Calculated properties

Task: estimate the LAK result for Pb4Ge3Sn (Cmm2).
Answer: average DOS within approximately ±0.2 eV of the Fermi level 0.210 states/eV per atom

Q: What does LAK give for AlAs<sub>2</sub>Ga<sub>3</sub>N<sub>2</sub> (Pm, #6)?
A: The average DOS within approximately ±0.2 eV of the Fermi level is 0.097 states/eV per atom.